r²SCAN+rVV10 run on a free-standing (101) film of 10 cation layers cut from rutile (P42/mnm) SnO2, bare (remark: not checked against measurements) finished: σ_surf along the 4.75 Å cell vector (tension-positive convention) = 2.97 N/m, surface stress perpendicular to the 4.75 Å cell edge (tensile positive) = 3.27 N/m, magnitude of the surface stress fxy (x along the 4.75 Å cell edge) = 0.00 N/m
r2SCAN run on interstitial H at the coincidence interface of Si-terminated NiSi2(111) with Ta-terminated WC-type TaN(0001), one solute atom per 0.88 nm², matched at 7:12 surface cells, rotated by 10.9°, TaN strained by -1% and -1% (remark: not checked against measurements; an idealized interface, with no sites tried inside the TaN; the host has moments that may be an artifact; the conductor would break within itself first) finished: free-surface segregation energy (interstitial, bulk NiSi₂ reference, solute on the NiSi₂ fracture face, negative = binding) = -2.11 eV
r²SCAN+rVV10 run on α-cristobalite SiO2(101) with 4.9 single silanols per nm², band of the bend of OH bonded to Hf (mixed with the torsion of OH bonded to Si; Hf-O stretch of OH bonded to Hf; one mode per cell) at the reacting site after the step Hf-O-H* + HfCl4 → Hf-O-HfCl3* + HCl (earlier: HfCl4 binds at O-H and loses Cl as HCl, then H2O replaces the grafted group's Cl with OH, releasing HCl (three times)), 1.6 nm² cell (remark: not checked against measurements; the product may have lower forms) finished: integrated IR absorption intensity per cell, polarised along the surface normal = 12 km/mol
ωB97M-V//ωB97X-D3(BJ) run on loss of CO from gas-phase CoH(CO)₄⁺ to form CoH(CO)₃⁺ (remark: not checked against measurements; far from the other functionals; the double hybrid and the other functionals disagree) finished: fragmentation energy at 0 K = 0.87 eV
LAK on r²SCAN geometries run on amorphous In-Ga-Zn oxide (In:Ga:Zn = 1:2:1), O atom (neighbours Zn at 1.98 Å (which has 4 O), Zn at 2.00 Å (4 O), In at 2.17 Å (6 O), In at 2.22 Å (5 O); 2.65 Å from the defect) at interstitial H (charge -1; as H on metal; nearest metals In at 1.8 Å, Ga at 2.2 Å, Ga at 2.7 Å, Zn at 3.1 Å and In at 3.1 Å) (remark: such values missed their lab check; a learned potential made the glass; usually not the lowest form at this charge) finished: C_Q (e²qQ/h) of ¹⁷O = 2.58 MHz, quadrupole asymmetry parameter η = 0.36
r2SCAN run on zinc blende AlN with Sc on 50% of the cation sites, stress-free, one quasi-random Al24Sc24N48 cell (remark: not checked against measurements) finished: energy difference from the wurtzite phase, E − E_wurtzite = 54.0 meV per formula unit
RPBE//rev-vdW-DF2 run on CH₃CH(CH₃)CH(CH₃)CH₃* → CH₃CH(CH₃)C(CH₃)CH₃* + H* on Ru(101̄5) (remark: the reactant is unbound in this method, so this means little) finished: forward barrier Ea,fwd, referenced to the adsorbed reactant = 0.80 eV
rev-vdW-DF2//r²SCAN+rVV10 run on bare a-Al₂O₃, reaction AlCl3(CO)* + CO(g) → AlCl3(CO)2* at a top Al atom (originally bonded to 3 O), 1.11 nm² surface cell (remark: not checked against measurements; a state may be metastable; one patch of a glass that a learned potential made) finished: reaction energy of the ligand's uptake = -0.02 eV
HSE06 run on β-Si₃N₄, Cr-for-Si substitution (CrSi), charge -1, spin 3/2, about Cs symmetry, nucleus: N with 2 Si at 1.68 Å and 1 Cr at 1.89 Å, 1.89 Å from the atom with the most spin finished: Np↑ − Np↓ in the atom's PAW sphere = -0.006 electrons
r2SCAN run on amorphous In-Ga oxide (In:Ga = 1:5), Ga atom (bonded to 5 O; 3.95 Å from the defect) at interstitial H (charge -1; as a hydroxyl; nearest metals Ga at 2.6 Å, Ga at 2.6 Å, Ga at 2.7 Å, Ga at 2.8 Å and Ga at 2.8 Å) (remark: such values missed their lab check; a learned potential made the glass; metals trap two of the electrons, and in HSE06 such forms are almost never as stable as charge +1; includes a lasting rearrangement of the glass) finished: nuclear quadrupole coupling constant C_Q of ⁷¹Ga = -22.9 MHz, quadrupole asymmetry parameter η = 0.22
B2GP-PLYP-D3(BJ)//ωB97X-D3(BJ) run on gas-phase dissociative electron attachment e⁻ + Nb(NMe2)3 → Nb(NMe2)2⁻ + NMe2 (remark: not checked against measurements; spin-contaminated) finished: thermochemical reaction threshold ΔE(0 K) = 3.34 eV
r²SCAN molecular dynamics run on clean Si(100)-p(2×2) with buckled dimers, one impact of a neutral 5 eV F atom, θ = 0° from the surface normal, impact parameter b = 1.79 Å (Si, top layer) and 0.84 Å (Si, depth 1.4 Å), T_slab = 0 K, depth = 0 at the topmost host atom, negative above (remark: the total energy wasn't well conserved; one trajectory, not a mean) finished: ΔE_pot(t = 1.2 fs) = -0.99 eV, ΔE_pot(t = 9.1 fs) = -1.57 eV, ΔE_pot(t = 16.6 fs) = -2.60 eV, ΔE_pot(t = 23.6 fs) = -3.57 eV, ΔE_pot(t = 30.6 fs) = -1.54 eV, ΔE_pot(t = 32.9 fs) = -0.84 eV